Simulation summary

With r2SCAN ΔSCF on r2SCAN+rVV10 geometries, we obtain for a surface Hf atom (bonded to 6 O, and to O of the adsorbate; 1.1 Å below the adsorbate-free surface's top heavy atom) beside intact adsorbed N2O on bare m-HfO2(001) surface (adsorbed at an areal density of 0.95/nm²) (remark: its lab check passed, but had no case like this; the surface is metastable, as it has a lower form; its calibration, in a metal, may not carry over; less sure for a transition metal in a compound) a Hf 4f7/2 BE (vs. E_vac of the adsorbate-free surface, one-point calibration to experiment) of 22.30 eV.